ScYN2 (space group P4/mmm); r2SCAN (remark: doubtful; without LO-TO splitting); highest optical phonon frequency at Γ: 541 cm^-1
BiSb3Se3Te3, nanosheet, +3% in-plane uniaxial strain perpendicular to the shortest lattice vector, other dimensions fixed; PBE+D3(BJ) (remark: doubtful); ionisation energy: 5.68 eV
tantalum pentoxide (space group Cm); LDA; shortest center-to-vertex distance in the Ta coordination polyhedron: 1.856 angstrom; longest Ta–neighbour distance in the first coordination sphere: 2.245 angstrom
MoReS4 (space group P-3m1), under 4 GPa; PBE+D3(BJ); volume change: -5.779 %